compound & symmetry & method & net spin moment [μ_B/atom] \\
\hline
orthorhombic BaCa2 & Immm & r2SCAN & 0.00 \\
rhombohedral MnAuTe2 & R-3m & r2SCAN+rVV10 & 0.00 \\
monoclinic La4CN & P2/m & r2SCAN+rVV10 & 0.07 \\
orthorhombic MnPd14Ge & Amm2 & r2SCAN & 0.00 \\
monoclinic Pu(TeO3)2 & P2_1/c & r2SCAN+U & 0.44 \\
hexagonal Gd5Ge3O & P6_3/mcm & r2SCAN & 4.01 \\
orthorhombic FrUZrTe5 & Pmma & r2SCAN+rVV10 & 0.28 \\
cubic VMnFeCo & F-43m & r2SCAN & 1.24 \\
Hf2Mn3Ge4 & Fmmm & r2SCAN & 0.65 \\
rhombohedral Ti6GaC & R-3 & r2SCAN & 0.13 \\
orthorhombic La3AlSn2 & Pnma & r2SCAN & 0.00 \\
monoclinic AgCuAlF6 & C2/c & r2SCAN+U & 0.00 \\